{"compound": "Co(CO)3(NO) on clean monoclinic HfO2(-111)", "system": "coverage 0.76 × 10¹⁴ cm⁻², molecular state", "method": "r2SCAN+rVV10", "closest bonding distance of adsorbate O to surface Hf [angstrom]": 2.16, "closest bonding distance of adsorbate C to surface O [angstrom]": 1.33, "largest change in C-O bond length on adsorption [angstrom]": 0.132, "largest change in Co-C bond length on adsorption [angstrom]": 0.105, "largest change in N-O bond length on adsorption [angstrom]": 0.066}